DFT results

## strontium monosilicide (#62)
r2SCAN meta-GGA results
stiffness matrix element C44: 35.4 GPa
stiffness matrix element C55: 32.2 GPa
stiffness matrix element C66: 44.7 GPa

## CoAu₄Zn₅ (#123)
r2SCAN meta-GGA results
stiffness matrix element C11: 146 GPa
stiffness matrix element C12: 131 GPa
stiffness matrix element C13: 126 GPa
stiffness matrix element C33: 159 GPa
stiffness matrix element C44: 59.3 GPa
stiffness matrix element C66: 66.4 GPa

## CeHf₃O₈ (#1)
r2SCAN meta-GGA results
stiffness matrix element C11: 388 GPa
stiffness matrix element C12: 138 GPa
stiffness matrix element C13: 144 GPa
stiffness matrix element C22: 375 GPa
stiffness matrix element C23: 116 GPa
stiffness matrix element C33: 346 GPa

## BaLaIr₄Ge₄ (#123)
r2SCAN meta-GGA results
stiffness matrix element C11: 227 GPa
stiffness matrix element C12: 85.6 GPa
stiffness matrix element C13: 58.9 GPa
stiffness matrix element C33: 90.9 GPa
stiffness matrix element C44: 69.3 GPa
stiffness matrix element C66: 96.2 GPa

## C₁₆H₁₄N₂OS (#4)
r2SCAN+rVV10 results
stiffness matrix element C46: 1.0 GPa

## tantalum hemicarbide (#62)
r2SCAN meta-GGA results
stiffness matrix element C44: 119 GPa
stiffness matrix element C55: 180 GPa
stiffness matrix element C66: 149 GPa

## Ba₅Pt₂Zn₅ (#12)
r2SCAN meta-GGA results
stiffness matrix element C11: 42.4 GPa
stiffness matrix element C12: 24.4 GPa
stiffness matrix element C13: 12.4 GPa
stiffness matrix element C22: 50.7 GPa
stiffness matrix element C23: 17.4 GPa
stiffness matrix element C33: 43.1 GPa

## NbNiPt2 (Pmmn)
r2SCAN meta-GGA results
stiffness matrix element C11: 418 GPa
stiffness matrix element C12: 153 GPa
stiffness matrix element C13: 205 GPa
stiffness matrix element C22: 469 GPa
stiffness matrix element C23: 162 GPa
stiffness matrix element C33: 402 GPa